Calculations on C replacing O, plus added H, near the interface of an amorphous HfO2 layer on amorphous InGaZnO4 (1.0 Å into the amorphous InGaZnO4 from interface 2) with DFT-HSE06 (remark: one site in one model; includes a wider rearrangement of the stack; the passivant doesn't stay bonded at the defect; an unsure charge correction; not checked against measurements) yield a binding energy Eb referenced to an isolated H atom, positive for a bound state, with the defect charge unchanged at +6 of 0.98 eV, a binding energy Eb referenced to an isolated H atom, positive for a bound state, with the defect charge unchanged at +5 of 3.77 eV, an Eb(H) at EF = EV of a-InGaZnO4 (vs. free H atom, Eb > 0 means bound) of 4.95 eV, an energy required to remove the H atom to a free atom, with the Fermi level at midgap of amorphous InGaZnO4 of 3.64 eV and an energy gain on capture of a free H atom (positive if bound), Fermi level at the a-InGaZnO4 conduction band minimum of 2.94 eV.

Calculations on N on O's site with added H near the interface of amorphous SiO2 on amorphous InGaZnO4 (6.5 Å into the amorphous InGaZnO4 from interface 1) with DFT-r2SCAN (remark: one site in one model; not checked against measurements) yield a binding energy Eb referenced to an isolated H atom, positive for a bound state, with the defect charge unchanged at 0 of 4.35 eV and an energy gain on capture of a free H atom (positive if bound), Fermi level at the a-InGaZnO4 conduction band minimum of 3.76 eV.

Calculations on C on N's site with added H near the interface of Al2O3 on GaN(0001) (4.1 Å into the GaN from interface 1, the Ga face, (0001), of GaN against Al2O3) with DFT-HSE06 (remark: one site in one model; not checked against measurements) yield a binding energy Eb referenced to an isolated H atom, positive for a bound state, with the defect charge unchanged at +1 of 3.22 eV, a binding energy Eb referenced to an isolated H atom, positive for a bound state, with the defect charge unchanged at 0 of 3.37 eV, an energy released on binding a free H atom when EF lies at the top of the GaN valence band of 3.30 eV, a hydrogen binding energy referenced to the isolated atom (Fermi energy at the center of the GaN bandgap, positive if favorable) of 2.51 eV and a H binding energy relative to the gas-phase atom (positive when bound, electron chemical potential at the GaN CBM) of 0.90 eV.

Calculations on B on Si's site with added H near the interface of pseudomorphic Si0.75Ge0.25 on Si(001) (3.4 Å into the Si0.75Ge0.25 from interface 1) with DFT-r2SCAN (remark: one site in one model; not checked against measurements) yield an energy released on binding a free H atom when EF lies at the top of the Si0.75Ge0.25 valence band of 1.88 eV, a hydrogen binding energy referenced to the isolated atom (Fermi energy at the center of the Si0.75Ge0.25 bandgap, positive if favorable) of 1.60 eV and a H binding energy relative to the gas-phase atom (positive when bound, electron chemical potential at the Si0.75Ge0.25 CBM) of 1.31 eV.